{"compound": "AsB2N", "space_group": "P3m1, trigonal", "system": "at p = 2 GPa", "method": "rev-vdW-DF2", "cell volume per atom [Å3/atom]": 10.6}